When an O vacancy in amorphous InGaZnO4 (cooled at 270 K/ps) (168-atom sample no. 6) is calculated with DD-PBE0 + transition-state theory with r2SCAN prefactors (remark: a learned potential made the glass; not checked against measurements), the log D (base 10, D in cm²/s) at 100 °C with EF pinned at the CBM and trapping in the 0 charge state is -24.6, the log D (base 10, D in cm²/s) at 200 °C with EF pinned at the CBM and trapping in the 0 charge state is -19.6, the log D (base 10, D in cm²/s) at 300 °C with EF pinned at the CBM and trapping in the 0 charge state is -16.3 and the log D (base 10, D in cm²/s) at 400 °C with EF pinned at the CBM and trapping in the 0 charge state is -13.9.